First-principles data

Q: What does r2SCAN give for an O atom (bonded to 1 Ga and 2 Zn; 3.71 Å from the defect) at interstitial H (charge -1; as a hydroxyl; nearest metals Ga at 2.3 Å, Zn at 2.4 Å, Zn at 2.5 Å, Ga at 2.6 Å and In at 2.8 Å) in amorphous InGaZnO_x (In/Ga/Zn molar ratio 1/1/2) (remark: not checked against measurements; a learned potential made the glass; metals trap two of the electrons, and in HSE06 such forms are almost never as stable as charge +1; includes a lasting rearrangement of the glass; without the cell's charged background, about 0.2 eV higher per unit of positive charge; with the core hole its sign may differ)?
A: The initial-state O 1s binding-energy shift (relative to its element's mean in the defect-free film) is -0.11 eV and the initial-state O 1s binding-energy shift (relative to the same atom without the defect) is 0.02 eV.

Task: estimate the r²SCAN+rVV10//rev-vdW-DF2 result for the reaction Al(EtCp)(CH3)2* → Al(CH3)2* + (EtCp)* on Al/Co-terminated CoAl(110) (remark: the same calculation in rev-vdW-DF2 missed its lab check; the energy of spin polarization is rev-vdW-DF2's; only an estimate, as no saddle converged; the slab's lower magnetic state isn't used).
Answer: activation barrier from the adsorbed reactant 0.33 eV and energy of the transition state relative to the gas-phase reactant -2.85 eV

Task: estimate the r²SCAN + a Boltzmann size-effect model result for cuprostibite (dicopper antimonide) (grain-boundary-free, perfectly rough surfaces (p = 0), orientationally averaged) (remark: not checked against measurements; its bulk resistivity comes from a calculation that missed its lab check).
Answer: square-wire resistivity at 295 K (5 nm wide) 32.6 μΩ cm, square-wire resistivity at 295 K (10 nm wide) 20.9 μΩ cm, square-wire resistivity at 295 K (20 nm wide) 15.0 μΩ cm and square-wire resistivity at 295 K (50 nm wide) 11.5 μΩ cm

Q: What does HSE06-D3(BJ)//r²SCAN+rVV10 with a ωB97M-V cluster correction give for the etch step (*O)3Si(OCH3) + HF(g) + H2O(g) → (*O)2SiF(OCH3) + *OH + H2O(g) (HF breaking the Si-O back bond, with H2O as the proton's relay) on hydroxylated (101) face of α-cristobalite (SiO2) bearing 4.9 Q³ silanols per nm² (periodic slab with a lateral area of 1.63 nm²) (remark: r2SCAN+rVV10 missed its lab check on barriers; the product is barely a minimum)?
A: The reverse barrier (from the adsorbed products) is 0.05 eV.

Task: estimate the scalar-relativistic Hartree-Fock result for an isolated system of one neutral tin atom and one neutral gold atom (spin-polarized (unrestricted), lowest state found) (remark: unlike r2SCAN's).
Answer: net number of unpaired spins (0.6 Å apart) 3, net number of unpaired spins (1.5 Å apart) 3 and net number of unpaired spins (1.6 Å apart) 3

Task: estimate the transition-state theory on rev-vdW-DF2//r²SCAN+rVV10 result for the reaction HfCp(NMe2)3 → C11H22HfN3* + H* (by C-H scission; HfCp(NMe2)3 = (cyclopentadienyl)tris(dimethylamido)hafnium) at a full inhibitor layer of butanethiol (bound by BuSH → C4H9* + S* + ½ H2; 2.7 per nm²) on bare W(110) (1.48 nm² cell, gas at 10 Pa) (remark: not checked against measurements; an unconfirmed saddle; assumes that the H is carried off; the inhibitors move aside, over an unknown barrier; with estimated vibrations).
Answer: log10 of the net rate per site in s⁻¹, ignoring competing reactions (150 °C) -14.9, log10 of the net rate per site in s⁻¹, ignoring competing reactions (250 °C) -13.4 and log10 of the net rate per site in s⁻¹, ignoring competing reactions (350 °C) -12.4

Task: estimate the r²SCAN+rVV10 result for the (111) surface of cubic bixbyite Y2O3, initially clean, following adsorption of 9.3 HCl nm⁻² (lateral cell area of 1.94 nm²) (remark: a rebuilt layer, which a real surface needn't reach; from a provisional projection).
Answer: mean ICOHP of the intact back bonds to Y before the modification (surface O bonded to 1 H of the added atoms) -3.90 eV and mean ICOHP of the intact back bonds to Y after the modification (surface O bonded to 1 H of the added atoms) -2.90 eV

Q: What does r2SCAN give for an In atom (bonded to 6 O; 3.93 Å from the defect) at an O vacancy (charge 0; the missing O was bonded to 2 In and 2 Ga; nearest metals Ga at 1.5 Å, Ga at 1.7 Å, In at 2.3 Å, In at 2.4 Å and Ga at 3.4 Å) in amorphous In-Ga-Zn oxide (In:Ga:Zn = 4:1:1) (remark: not checked against measurements; a learned potential made the glass; the structure isn't a minimum in HSE06; with the core hole its sign may differ)?
A: The initial-state In 1s binding-energy shift (relative to its element's mean in the defect-free film) is -0.25 eV and the initial-state In 1s binding-energy shift (relative to the same atom without the defect) is 0.08 eV.

Q: What does transition-state theory on r²SCAN+rVV10 give for the reaction [C5H14NSi]* + Ta(NMe2)5 → NMe2* + [C5H14NSi]Ta(NMe2)4* (Ta(NMe2)5 = pentakis(dimethylamido)tantalum) at a full inhibitor layer of (dimethylamino)trimethylsilane (bound by SiMe3(NMe2) → SiC5H14N* + ½ H2; 1.9 per nm²) on bare Ru(0001) (1.57 nm² cell, gas at 10 Pa) (remark: not checked against measurements; from a constrained structure, not a true saddle; with estimated vibrations)?
A: The log10 of the prefactor of the reaction from the adsorbed state in s⁻¹ (250 °C) is 9.0 and the log10 of the rate constant of the reaction from the adsorbed state in s⁻¹ (250 °C) is -19.9.

Q: What does RPBE give for the (312) twin boundary of C11b-MoSi2 (remark: not checked against measurements)?
A: The grain boundary energy is 1.959 J/m².

Q: What does ωB97M-V//ωB97X-D3(BJ) give for the gas-phase dissociation LaCl3(NCMe)⁻ → LaCl3⁻ + MeCN (NCMe: acetonitrile) (remark: not checked against measurements)?
A: The dissociation energy at 0 K is 1.06 eV.

Task: estimate the r2SCAN result for tetragonal (P42/nmc) ZrO2 with uncompensated vacancies on 1.56% of the O sites (stress-free, Zr32O63 cell) (remark: the same calculation in r2SCAN+rVV10 missed its lab check).
Answer: energy relative to the polar Pca21 phase 27.7 meV per formula unit

Q: What does RPBE//r²SCAN+rVV10 give for the reaction AsH3(g) → AsH2* + H* (dissociative adsorption; AsH2 goes to the Ga atom and H to the As atom) at two bonded surface atoms (bare Ga and bare As) on clean Al0.5Ga0.5As(110) (1.36 nm² cell) (remark: not checked against measurements; one random arrangement of the alloy)?
A: The adsorption energy before reaction (negative if bound) is -0.05 eV and the reaction energy (from the separated reactants to the product) is -0.09 eV.

Task: estimate the ωB97M-V//r²SCAN+rVV10 result for the reaction SiCl2(g) + H* → SiHCl2* (insertion in a surface bond) at a surface Si atom on H/Si(001)-(2×1) with one subsurface Ge atom under the active site (2.36 nm² slab cell) (remark: not checked against measurements).
Answer: adsorption energy before reaction (negative if bound) -0.55 eV and reaction energy (from the separated reactants to the product) -1.79 eV

Task: estimate the r²SCAN molecular dynamics result for the germanium recoil atom in germanium (Ge) (space group Fd-3m, No. 227) (T = 0 K, 144 atoms, CN = 4 (Ge), initial velocity along [-0.04 -0.73 1], 35° off the PKA→bonded neighbor vector, impact parameter b = 0.6 Å to Ge 4.0 Å ahead).
Answer: greatest kinetic energy of any other atom (after a recoil of 20.6 eV) 4.6 eV, greatest kinetic energy of any other atom (after a recoil of 24.8 eV) 5.2 eV, greatest kinetic energy of any other atom (after a recoil of 29.7 eV) 5.7 eV, greatest kinetic energy of any other atom (after a recoil of 35.7 eV) 7.0 eV, greatest kinetic energy of any other atom (after a recoil of 42.8 eV) 10.4 eV and greatest kinetic energy of any other atom (after a recoil of 46.9 eV) 12.6 eV

Task: estimate the r²SCAN+rVV10 with spin–orbit coupling result for O2 on Se's site in free-standing monolayer 1T-HfSe2 (remark: the same atoms are lower as another defect; an unsure charge correction; such values missed their lab check).
Answer: transition level above valence band (+2/0) -0.70 eV, transition level below conduction band (+2/0) 1.48 eV and transition level relative to the vacuum level (+2/0) -6.42 eV

Q: What does ωB97M-V//ωB97X-D3(BJ) give for the gas-phase dissociative ionization e⁻ + Ge(NHMe)(NEtMe) → Ge(NEtMe)⁺ + NHMe + 2 e⁻ (remark: not checked against measurements)?
A: The thermochemical threshold energy at 0 K is 9.48 eV.

Q: What does PBEsol give for YMoC2 (space group Pnma, No. 62) (structure optimized with r2SCAN, axes chosen so that c > a > b)?
A: The product ρλ of resistivity and mean free path (constant mean free path, along a) is 26.8 ×10⁻¹⁶ Ω m², the product ρλ of resistivity and mean free path (constant mean free path, along b) is 16.4 ×10⁻¹⁶ Ω m², the product ρλ of resistivity and mean free path (constant mean free path, along c) is 18.9 ×10⁻¹⁶ Ω m² and the product ρλ of resistivity and mean free path (constant mean free path, from the conductivity's mean over directions) is 19.8 ×10⁻¹⁶ Ω m².

Q: What does CCSD(T)//ωB97X-D3(BJ) give for the gas-phase ion-pair formation e⁻ + tBuOH → OtBu⁺ (rearranged) + H⁻ + e⁻ (parent molecule: tert-butanol) (remark: not checked against measurements)?
A: The thermochemical threshold energy at 0 K is 9.73 eV.

Task: estimate the r²SCAN on r²SCAN+rVV10 geometries result for the reaction B-N + H2O → B-OH + H-N of one molecule with one B-N bond in amorphous SiBCN with 8 at.% H (Si28B24N54C8H10 model) (lowest obtained in a survey of bonds of the same type) (remark: barely checked against measurements; the glass is a bond-switching model; this glass's gap and easiest reactions may be those of defects; probably about 0.2 eV too low, to judge by coupled cluster on molecules; the attacked bond doesn't fully break).
Answer: transition-state energy (relative to the free gas and the empty glass) -0.05 eV

Q: What does r²SCAN on r²SCAN+rVV10 geometries give for a C atom (in C6H5CoO; bonded to O and Co, and to 3 Mo of the surface) of the adsorbed product of the step CoCp(CO)2 → Co(C5H5)(CO)* + CO* on pristine Mo(110) (adsorbed at a surface density of 0.89 × 10¹⁴ per cm²) (remark: the product may have lower forms)?
A: The Bader charge of C (ground state) is -0.10 e, the Bader charge of C (with the core hole, counting its charge) is -0.66 e and the adsorbate's gain of Bader electrons with the core hole (which overstates the charge transfer) is 1.08.

Q: What does r²SCAN-D4//ωB97X-D3(BJ) give for gaseous TaF4(OtBu) (name: (tert-butoxo)tetrafluorotantalum) (remark: not checked against measurements)?
A: The vertical ionization energy is 11.03 eV, the adiabatic ionization energy (the cation is rearranged) is 9.31 eV, the adiabatic electron affinity is 0.57 eV and the anion vertical detachment energy is 1.76 eV.

Task: estimate the rev-vdW-DF2 result for the reaction CHNH* → CH* + NH* on Al/Ir-terminated IrAl(110) (remark: this method missed its lab check).
Answer: activation barrier from the adsorbed reactant 1.29 eV

Task: estimate the rev-vdW-DF2 result for loss of one Br atom from adsorbed AlBrCl to the surface, forming AlCl* and Br*, on Al-terminated Al3Ti(110) (remark: this method missed its lab check; the top lies below the separated reactants or products).
Answer: activation barrier from the adsorbed reactant 0.30 eV

Task: estimate the B2GP-PLYP-D3(BJ)//ωB97X-D3(BJ) result for the gas-phase dissociative electron attachment e⁻ + MoOCl(OMe) → MoO(OMe)⁻ + Cl (remark: not checked against measurements).
Answer: thermochemical threshold energy at 0 K 3.41 eV

Task: estimate the r²SCAN-D4//ωB97X-D3(BJ) result for the capture of a free electron by vapor-phase W(CF3)Cl5 with dissociation to WCl5⁻ + CF3 (remark: not checked against measurements).
Answer: thermochemical threshold energy at 0 K -2.12 eV

Q: What does B2GP-PLYP-D3(BJ)//ωB97X-D3(BJ) give for the gas-phase dissociative ionization e⁻ + Te(OH)(OEt) → Te(OEt) + OH⁺ + 2 e⁻ (remark: not checked against measurements)?
A: The thermochemical threshold energy at 0 K is 15.75 eV.

Task: estimate the r²SCAN ΔSCF on r²SCAN+rVV10 geometries result for a C atom (bonded to 3 C; the higher in binding energy of 2 such) of gaseous 2,4-dimethyl-1,3-pentadiene (Hdmpd) (isolated molecule).
Answer: core-level C 1s binding energy (from the vacuum level, calibrated to one measured line) 290.46 eV, core-level C 1s binding-energy shift (relative to C bonded to 4 H in gaseous CH4) -0.38 eV, initial-state part of the C 1s shift (relative to C bonded to 4 H in gaseous CH4) 0.86 eV and final-state (screening) part of the C 1s shift (relative to C bonded to 4 H in gaseous CH4) -1.24 eV

Task: estimate the ωB97M-V/SMD//B3LYP-D4 result for the second transition state in the aqueous cleavage of the Si-Cl bond of SiCl3-Cl by OH⁻ (3 further explicit waters, etchant at 1 mol/L, associative path; at this point: Si-Cl breaks).
Answer: Si-Cl Wiberg bond order (bond to the leaving group) 0.43, intrinsic atomic orbital charge on the central Si 1.32 e and intrinsic atomic orbital charge on the leaving Cl -0.59 e

Q: What does r2SCAN give for gold (Au) (space group Fm-3m, No. 225) (pure shear stress on the (111) plane in the [-1-12] direction)?
A: The lowest phonon frequency (over a small supercell's wavevectors without the translations, negative if imaginary, at 7% shear strain) is 1.14 THz.

Task: estimate the HSE06 ΔSCF on r²SCAN+rVV10 geometries result for a C atom (in C4H12NSi; bonded to 3 H and C; one of 2 alike) of the adsorbed product of the step O-H* + SiH2(NEt2)2 → O-SiH2(NEt2)* + HNEt2 on hydroxylated α-Al2O3(0001), with 15.3 bridging OH per nm² (coverage 0.73 per nm²) (remark: not checked against measurements; the product may have lower forms).
Answer: core-level C 1s binding-energy shift (relative to C bonded to 3 H and C in gaseous SiH2(NEt2)2) -0.82 eV

Q: What does HSE06 on r²SCAN geometries give for a Ga atom (bonded to 4 O; 3.69 Å from the defect) at an O vacancy (charge +2; the missing O was bonded to 1 In and 2 Ga; nearest metals Ga at 2.0 Å, In at 2.4 Å, Ga at 2.5 Å, Ga at 3.4 Å and Ga at 3.7 Å) in non-crystalline In-Ga oxide of metal composition In:Ga = 1:5 (remark: such values missed their lab check; a learned potential made the glass; the structure isn't a minimum in HSE06; includes a lasting rearrangement of the glass)?
A: The quadrupole coupling C_Q of ⁷¹Ga is 24.5 MHz.